First-principles data

formula & symmetry & system & method & remark & result \\
\hline
diamond cubic Si & - & complex of a Bi substitutional and a N substitutional, charge 0, atom: Bi with 3 Si at 2.63 Å and 1 N at 2.97 Å, part of the defect & r2SCAN ΔSCF & such values missed their lab check, which had only other elements; one k-point can split like atoms by about 0.3 eV; the frozen core may make Bi's shifts too large & Bi 4f core-level binding energy shift relative to substitutional Bi on the Si site in charge state +1 -1.01 eV; initial-state contribution to the Bi 4f core-level shift relative to substitutional Bi on the Si site in charge state +1 -0.99 eV; final-state contribution to the Bi 4f core-level shift relative to Bi on the Si site in charge state +1 -0.02 eV \\
β-Ga₂O₃ & C2/m, no. 12 & Bi on the Ga site, charge 0, on the Ga site with 6 O at 1.94 to 2.07 Å, atom: Bi with 6 O at 2.22 to 2.37 Å, part of the defect & PBEsol ΔSCF on r2SCAN geometries & such values missed their lab check, which had only other elements; the frozen core may make Bi's shifts too large; less sure, as charge may have moved towards the hole & Bi 4f core-level binding energy shift relative to substitutional Bi on the Ga site in charge state +2 -1.87 eV \\
monoclinic HfO₂ & P2₁/c, no. 14 & Bi on the Hf site, charge -1, atom: Bi with 7 O at 2.17 to 2.49 Å, part of the defect & PBEsol ΔSCF on r2SCAN geometries & such values missed their lab check, which had only other elements; the frozen core may make Bi's shifts too large; less sure, as charge may have moved towards the hole & Bi 4f core-level binding energy shift relative to substitutional Bi on the Hf site in charge state +1 -1.37 eV \\
α-Al2O3 & R-3c & Bi on Al's site, charge -2, atom: Bi with 6 O at 2.15 to 2.77 Å, part of the defect & PBEsol ΔSCF on r2SCAN geometries & such values missed their lab check, which had only other elements; the frozen core may make Bi's shifts too large & Bi 4f core-level binding energy shift relative to substitutional Bi on the Al site in charge state +2 -5.14 eV \\
cassiterite (SnO₂) & - & Bi on the Sn site, charge -1, atom: Bi with 6 O at 2.22 to 2.27 Å, part of the defect & r2SCAN ΔSCF & such values missed their lab check, which had only other elements; the frozen core may make Bi's shifts too large & Bi 4f core-level binding energy shift relative to substitutional Bi on the Sn site in charge state +1 -2.30 eV; initial-state contribution to the Bi 4f core-level shift relative to substitutional Bi on the Sn site in charge state +1 -2.32 eV; final-state contribution to the Bi 4f core-level shift relative to Bi on the Sn site in charge state +1 0.02 eV \\